DFT results

r2SCAN gives zinc in an interstitial position in zinc-blende AlP (remark: this charge state isn't settled) a nearest-neighbor Zn-P distance (charge state +1) of 2.41 Å and a nearest-neighbor Zn-Al distance (charge state 0) of 2.48 Å.

BEEF-vdW on rev-vdW-DF2 geometries gives an ordered monolayer of the silanetriol C12H28O3Si (O-H* + R-Si(OH)3 → O-Si(OH)2R* + H2O, R = dodecyl) on (0001)-oriented β-Si$_3$N$_4$ functionalized with OH (6.0 nm⁻²) and NH (6.0 nm⁻²) (remark: this kind of calculation missed its lab check; the silanes aren't cross-linked) a preferred areal density based on per-molecule energy (2 versus 4) of 2.00 molecules/nm².

HSE06 on r2SCAN geometries gives an O atom (bonded to 2 Ga and 2 Zn at 1.86 to 2.27 Å) in amorphous InGaZnO4 of low density (5.24 g/cm³) (defect-free, quenched sample 7) (remark: such values missed their lab check; a learned potential made the glass) a NQCC C_Q for ¹⁷O of 3.25 MHz.

r2SCAN ΔSCF on r2SCAN+rVV10 geometries predicts that a C atom (bonded to 2 F, and to O and Al of the surface) of intact adsorbed CF2 on am-Al$_2$O$_3$ with a surface OH concentration of 7.2 per nm² (surface concentration Γ = 0.90 nm⁻²) (remark: not checked against measurements; one small patch, and a learned potential made the glass; the surface is metastable, as it has a lower form; at best metastable, as a reacted form is lower; a bond of the surface opens) has a XPS chemical shift of C 1s vs. C bonded to 2 F in CF$_2$(g) of -3.95 eV, a C 1s BE shift, initial-state part (reference: C bonded to 2 F in gas-phase CF$_2$) of -1.36 eV and a core-hole screening part of the C 1s CLS relative to C coordinated to 2 F in an isolated CF$_2$ molecule of -2.59 eV.

RPBE on rescaled rev-vdW-DF2 geometries predicts that Cu substituting for one Ru atom in the top layer of the Al/Ru-terminated RuAl(110) surface (remark: the same calculation in rev-vdW-DF2 missed its lab check on pure metals) has a substitution energy of Cu for Ru relative to bulk Cu and bulk Ru of -0.33 eV and an E$_{segr}$ from a like site at 4.2 Å depth to this site (negative if exothermic) of -0.66 eV.

PBEsol on HSE06 geometries predicts that a monovacancy in diamond cubic Si (space group Fd$\bar{3}$m) (charge -1, spin 1/2, about C2v symmetry, nucleus: Si with 4 Si at 2.36 to 2.38 Å, 4.05 Å from the atom with the most spin, mean of 2 alike) (remark: not the lowest state that a search found; the ground state is unsure; rough, as it's sensitive to the k-mesh; the isotropic part lacks core polarization) has an A$_{iso}$(²⁹Si) of -12.1 MHz and a ²⁹Si anisotropic hyperfine parameter b (with A∥ = a + 2b) of -3.15 MHz.

PBEsol ΔSCF on r2SCAN+rVV10 geometries predicts that a Cl atom (bonded to 3 Mo of the surface; one of 2 alike) of the adsorbed product of the step SiH2Cl* → SiH2* + Cl* (earlier: SiH2Cl2 dissociates at its bond to Cl) on bare (110)-oriented molybdenum surface (surface concentration Γ = 0.89 nm⁻²) (remark: its lab check passed, but had no case like this; the product may have lower forms) has a Cl 2p3/2 BE (vs. E$_F$, one-point calibration to experiment) of 199.42 eV.

PBE0-D3(BJ)//ωB97X-D3(BJ) predicts that the gas-phase dissociative electron attachment e⁻ + CuH(vtms) → CuH⁻ + SiMe3(vinyl) (vtms: vinyltrimethylsilane) (remark: not checked against measurements) has a thermochemical onset at 0 K of 0.80 eV.